Computed values

[r2SCAN] PrAl2Si2 [P-3m1, No. 164], (10-12)-oriented surface: work function Φ = 4.19 eV
[r2SCAN] ScRuAl [P4/nmm, No. 129]: magnetization M = 0.00 Bohr magnetons per atom